First-principles data

cyclo[C(CF3)CHC(CF3)OSiHO]* + * → cyclo[C(CF3)CHC(CF3)OSiO]* + H* over Rh(111)
functional: rev-vdW-DF2
remark: this method missed its lab check
activation energy (Ea) relative to the adsorbed reactant state: 0.38 eV

reaction Si2H6* → 2 SiH3* on Si-terminated tetragonal MoSi2(112) precovered with 7.3 O per nm², in-plane cell area 1.24 nm²
functional: RPBE//rev-vdW-DF2
remark: the surface itself rearranges; the layer rearranges into a lower form than its reference; the layer has a lower arrangement that the search missed; counts from the reactant's rearranged layer; may include a further rebuilding of the surface; DFT didn't follow the whole path; the reactant is unbound in this method, so this means little
activation energy (Ea) relative to the adsorbed reactant state: 0.62 eV

the reaction Si2* → 2 Si* on Mo(321)
functional: RPBE//rev-vdW-DF2
remark: an adsorbate's atoms are at most weakly bonded to each other
activation energy (Ea) relative to the adsorbed reactant state: 0.36 eV

dissociation of an adsorbed C6 chain into 2 adsorbed CCC fragments on the Al-terminated Al3Ta(110) surface, chain-C6: a chain of bare carbon atoms
functional: optB88-vdW//rev-vdW-DF2
remark: the same calculation in rev-vdW-DF2 missed its lab check
activation energy (Ea) relative to the adsorbed reactant state: 1.03 eV

O atom transfer from adsorbed CO2 to the Al-terminated RuAl(100) surface, leaving CO*
functional: rev-vdW-DF2
remark: this method missed its lab check
activation energy (Ea) relative to the adsorbed reactant state: 0.96 eV
Ea,app (from the gas-phase reactant): -0.71 eV

the reaction CH3I* → CH3* + I* on Si-terminated tetragonal WSi2(112)
functional: rev-vdW-DF2
remark: this method missed its lab check
activation energy (Ea) relative to the adsorbed reactant state: 0.38 eV
Ea,app (from the gas-phase reactant): -0.15 eV

reaction AlH(EtCp)* → Al(EtCp)* + H* on Al/Ir-terminated IrAl(110)
functional: r²SCAN+rVV10//rev-vdW-DF2
remark: the same calculation in rev-vdW-DF2 missed its lab check; DFT didn't follow the whole path
activation energy (Ea) relative to the adsorbed reactant state: 0.69 eV

decomposition of surface-bound CH3CH2CH2 to surface-bound CH3CHCH2 and hydrogen adatom on Ru(10-11)
functional: optB88-vdW//rev-vdW-DF2
remark: the same calculation in rev-vdW-DF2 missed its lab check
activation energy (Ea) relative to the adsorbed reactant state: 0.22 eV

fragmentation SiCl2SiCl3(a) → SiCl3(a) + SiCl2(a) on (210)-oriented TiSi with silicon termination (axis convention b < c < a)
functional: r²SCAN+rVV10//rev-vdW-DF2
remark: the same calculation in rev-vdW-DF2 missed its lab check; an earlier saddle may be higher
activation energy (Ea) relative to the adsorbed reactant state: 0.63 eV

reaction C2H4* → 2 CH2* on Si-terminated C49-TiSi2(021) (axes a < c < b)
functional: r²SCAN+rVV10//rev-vdW-DF2
remark: the same calculation in rev-vdW-DF2 missed its lab check
activation energy (Ea) relative to the adsorbed reactant state: 0.85 eV
Ea,app (from the gas-phase reactant): -0.56 eV

reaction Ru(acac)2(CO)* → Ru(acac)(CO)* + acac* on Ru/Si-terminated CsCl-type RuSi(110), acac: acetylacetonate
functional: optB88-vdW//rev-vdW-DF2
remark: the same calculation in rev-vdW-DF2 missed its lab check
activation energy (Ea) relative to the adsorbed reactant state: 0.32 eV

scission of SiH2F2* into SiH2F* and F* on the (011) face of PtSi terminated by Si (axes b < a < c)
functional: rev-vdW-DF2
remark: this method missed its lab check
activation energy (Ea) relative to the adsorbed reactant state: 0.66 eV
Ea,app (from the gas-phase reactant): 0.42 eV

the reaction Co(EtCp)* → Co* + (EtCp)* on Al/Co-terminated CoAl(110)
functional: rev-vdW-DF2
remark: this method missed its lab check; DFT didn't follow the whole path
activation energy (Ea) relative to the adsorbed reactant state: 1.39 eV

reaction CF3C(O)2CHC(CF3)O* → hfac* + O* on Cu(111), hfac: hexafluoroacetylacetonate
functional: RPBE//rev-vdW-DF2
activation energy (Ea) relative to the adsorbed reactant state: 0.27 eV

decomposition of SiHF3* into SiHF2* and F* over Ni/Si-terminated NiSi(010) (lattice constants ordered b < a < c)
functional: rev-vdW-DF2
remark: this method missed its lab check; the saddle has no imaginary mode on a rigid slab
activation energy (Ea) relative to the adsorbed reactant state: 0.21 eV
Ea,app (from the gas-phase reactant): -0.21 eV

Br atom transfer from adsorbed MoOBr to the Si-terminated Mo3Si(110) surface, leaving MoO*
functional: optB88-vdW//rev-vdW-DF2
remark: the same calculation in rev-vdW-DF2 missed its lab check
activation energy (Ea) relative to the adsorbed reactant state: 0.61 eV